DFT results

near-interfacial H_i defect in an a-Al2O3/a-Si3N4 stack, 3.8 Å inside a-Si3N4 from interface 2, coordinated by 1 N (q = +1) or 1 Si (q = -1) | HSE06 (remark: one site in one model; a metastable level; its rebonding leaves an atom further out short of a bond; the H stays a proton, with its electrons on the stack's own atoms; not converged with the cell's size; its depth differs with its charge; this method missed its lab check) | transition level above valence band of amorphous Si3N4 (0/-1): 0.80 eV | transition level below conduction band of amorphous Si3N4 (0/-1): 3.65 eV | transition level above valence band of amorphous Al2O3 (0/-1): 2.92 eV | transition level below conduction band of amorphous Al2O3 (0/-1): 2.52 eV
N dangling bond (backed by two Si) with Se in place of the N near the interface of SiO2 on Si3N4, at a depth of 4.4 Å in amorphous Si3N4 from interface 1 | r2SCAN (remark: one site in one model; one charge is only metastable; the glass itself may hold the carrier; the same calculation in HSE06 missed its lab check) | transition level above valence band of amorphous Si3N4 (+2/+1): -0.05 eV